Calculated properties

[rev-vdW-DF2] amorphous SiO2 with a surface OH density of 4.1 nm⁻², band of the rock of CH3 bonded to C (mixed with the C-C stretch of CH3 bonded to C; 2 modes per cell) at the reacting site before the step O-H* + O-Ru(EtCp)* → (O)2Ru* + EtCpH (earlier: Ru(EtCp)(dmpd) binds at O-H and loses dmpd as Hdmpd; dmpd = 2,4-dimethylpentadienyl), cell area 1.5 nm² (remark: not checked against measurements; one small patch, and a learned potential made the glass): IR intensity per cell with the field normal to the surface = 1.5 km/mol